Calculated properties

AgSbSCl2 [Cmcm] by r2SCAN+rVV10 => nearest-neighbour bond length d(Ag–S) 2.45 angstrom, nearest-neighbour bond length d(Sb–S) 2.57 angstrom, nearest-neighbour bond length d(Sb–Cl) 2.72 angstrom
Zr$_{2}$La$_{2}$O$_{5}$Te$_{2}$ [I4/mmm, No. 139] by r2SCAN+rVV10 => nearest-neighbour bond length d(Zr–O) 1.95 angstrom, nearest-neighbour bond length d(La–O) 2.60 angstrom, nearest-neighbour bond length d(La–Te) 3.20 angstrom
NbSe$_{5}$ [Cmcm, No. 63] by r2SCAN+rVV10 => minimum Se–Se interatomic distance 2.32 angstrom, nearest-neighbour bond length d(Nb–Se) 2.62 angstrom
SnCeAsN [R-3m, No. 166] by r2SCAN+rVV10 => nearest-neighbour bond length d(Ce–N) 2.27 angstrom, nearest-neighbour bond length d(Sn–As) 2.71 angstrom
Cs3Al2Sb3 [P21/m] by r2SCAN+rVV10 => nearest-neighbour bond length d(Al–Sb) 2.67 angstrom, nearest-neighbour bond length d(Cs–Sb) 3.67 angstrom
KBiHg2Br8 [P-1] by r2SCAN+rVV10 => nearest-neighbour bond length d(Hg–Br) 2.52 angstrom, nearest-neighbour bond length d(Bi–Br) 2.84 angstrom, nearest-neighbour bond length d(K–Br) 3.24 angstrom
Zr$_{5}$CN$_{4}$ [R-3m, No. 166] by r2SCAN => nearest-neighbour bond length d(Zr–N) 2.29 angstrom, nearest-neighbour bond length d(Zr–C) 2.30 angstrom
ferroelectric LiNbO3 [R3c] by r2SCAN => nearest-neighbour bond length d(Nb–O) 1.88 angstrom, nearest-neighbour bond length d(Li–O) 2.05 angstrom
Hf3MoC4 [R-3m] by r2SCAN => nearest-neighbour bond length d(Mo–C) 2.23 angstrom, nearest-neighbour bond length d(Hf–C) 2.30 angstrom
C$_{6}$H$_{24}$Ba$_{2}$N$_{2}$NiO$_{24}$ [P-1, No. 2] by r2SCAN+U+rVV10 => nearest-neighbour bond length d(O–H) 0.97 angstrom, nearest-neighbour bond length d(C–H) 1.09 angstrom, nearest-neighbour bond length d(O–N) 1.24 angstrom, nearest-neighbour bond length d(C–O) 1.25 angstrom, nearest-neighbour bond length d(Ni–O) 2.01 angstrom, nearest-neighbour bond length d(Ba–O) 2.74 angstrom
Ga$_{2}$Ba$_{4}$O$_{7}$ [P2$_{1}$/c, No. 14] by r2SCAN => nearest-neighbour bond length d(Ga–O) 1.82 angstrom, nearest-neighbour bond length d(Ba–O) 2.59 angstrom
ordered Ga$_{0.5}$Al$_{0.5}$F$_{2}$ [C2/m, No. 12] by r2SCAN+rVV10 => nearest-neighbour bond length d(Al–F) 1.78 angstrom, nearest-neighbour bond length d(Ga–F) 2.18 angstrom